| formula | system | functional | remark | result |
|---|---|---|---|---|
| beta-SiC | Zn incorporated on the Si sublattice (ZnSi), 3C polytype, charge -1, spin 1/2, about C3v symmetry, nucleus: Si with 4 C at 1.84 to 1.90 Å, 4.93 Å from the atom with the most spin, mean of 3 alike | r2SCAN on HSE06 geometries | - | spin density integrated over the atom's Voronoi cell 0.008 electrons |
| WS2 | recoiling W atom, 2H polytype, bonded to 6 S, 150-atom cell at 0 K, at r2SCAN+rVV10's lattice, kicked along [-1 0.5 0.5 0.29], 24° from pointing at a bonded neighbour, on a line that passes 1.0 Å from the S atom 2.2 Å ahead, one trajectory after a recoil of 20.6 eV | HSE06 on r2SCAN geometries | not checked against measurements | stored energy E_stored of the displacement damage after structural relaxation 10.28 eV |